Calculated properties

GLLB-SC run on ordered InCl0.5Br0.5 in Amm2 finished: mean electron effective mass = 0.28 m_e
optB86b-vdW+U run on Sn2ZnO3 in P21/m finished: mean electron effective mass = 0.32 m_e
r2SCAN meta-GGA run on Zr2Se3S in Cm, sheet, 1 layer finished: mean electron effective mass = 0.39 m_e
DFT-LDA run on CdI2-type HfSe2, free-standing 2D crystal, thickness of 2 layers (remark: doubtful: the gap is so narrow that the bands may be inverted) finished: mean electron effective mass = 0.31 m_e